First-principles data

Within DLPNO-CCSD(T)/CBS//B3LYP-D4 plus ωB97M-V/SMD solvation, the aqueous cleavage of the Si-Si bond of Si(OH)F2-SiH3 (a cluster model of silicon) by OH⁻ (3 further explicit waters, etchant at 1 mol/L, associative path) (remark: this method missed its lab check; the change with temperature is unreliable) is found to have a log10 of the Eyring rate per bond in s⁻¹ (80 °C, 1 mol/L of etchant) of 3.7.
Within LC-ωPBE-D3(BJ)/SMD//B3LYP-D4, the aqueous oxidation of the Si-Si bond of SiH(OH)-SiH2 in the ring SiH(OH)(SiH2)4 (a cluster model of amorphous silicon) by peracetic acid (3 extra explicit H2O, [etchant] = 1 M, multistep oxidation pathway) (remark: this method missed its lab check; the change with temperature is unreliable) is found to have a log10 of the Eyring rate per bond in s⁻¹ (80 °C, 1 mol/L of etchant) of -2.7.